DFT results

ωB97X-D3(BJ) gives an intermediate of the gas-phase insertion ZrCl4 + SiHCl → Zr(SiHCl2)Cl3 (singlet, with both the old and the new bonds, off the path) a Zr-Cl distance (bond that the reaction breaks) of 2.63 Å, a Zr-Cl Mayer bond order (bond that the reaction breaks) of 0.45, a Zr-Si distance (bond that the reaction forms) of 2.98 Å, a Zr-Si Mayer bond order (bond that the reaction forms) of 0.24, a Si-Cl distance (bond that the reaction forms) of 2.22 Å and a Si-Cl Mayer bond order (bond that the reaction forms) of 0.83. ωB97X-D3(BJ) gives the pre-reactive complex for gas-phase ligand exchange between ZrHCl3 and AlH3 to form ZrH2Cl2 and AlH2Cl (2S+1 = 1) a Zr-Cl distance (bond that the reaction breaks) of 2.33 Å, a Zr-Cl Mayer bond order (bond that the reaction breaks) of 1.12, a Al-H distance (bond that the reaction breaks) of 1.66 Å, a Al-H Mayer bond order (bond that the reaction breaks) of 0.61, a Zr-H distance (bond that the reaction forms) of 2.10 Å and a Zr-H Mayer bond order (bond that the reaction forms) of 0.34.